Simulation summary

one-shot HSE06 on r2SCAN+rVV10 orbitals and geometries run on a free-standing (010) film of 3 cation layers cut from monoclinic (P21/c) Hf0.5Zr0.5O2, Hf and Zr in alternate planes, bare (remark: this method missed its lab check; it may have no barrier to the lower form; only metastable; the k-mesh can miss a band edge) finished: bulk-referenced ionization potential on the side with the higher vacuum level = 8.60 eV, ionization energy (IE) from the bulk VBM to the lower of the two faces' vacuum levels = 8.24 eV
r2SCAN+rVV10 run on vacuum-separated HfO₂ (111) slab containing 8 cation planes and constructed from the non-centrosymmetric orthorhombic structure (space group Pca2_1), 4 adsorbed H₂O per face in a 45 Å² cell, negative face given 1 H⁺ taken from the positive face, polar direction c (remark: the same calculation in HSE06 missed its lab check; some molecules are loosely bound and turn easily; sensitive to the arrangement of H; the k-mesh can miss a band edge) finished: ionization energy (IE) from the bulk VBM at the face with positive polarization charge = 6.33 eV, ionization energy from the bulk VBM at the negative polar surface = 5.14 eV
HSE06 on r2SCAN+rVV10 geometries run on vacuum-separated ZrO₂ (100) slab containing 6 cation planes and constructed from the non-centrosymmetric orthorhombic structure (space group Pca2_1), c as the polar axis, lateral cell dimensions optimized, areas of the unrelaxed slab, no adsorbates (remark: not checked against measurements; the film left that phase as it relaxed, and what it became depends on the search; the k-mesh can miss a band edge) finished: ionisation energy (mean of both faces) = 9.08 eV, electron affinity E_vac − EC (avg. of both sides) = 3.53 eV, calculated VBM–CBM gap (counting any surface states) = 5.55 eV